Computed values

r²SCAN run on Cu [No. 225], interstitial O paired with Zn substituting for Cu, 108-site supercell, 4.03 Å apart, sharing 1 host neighbour, O beside 6 Cu (remark: not checked against measurements) finished: binding energy (positive if they attract) = 0.008 eV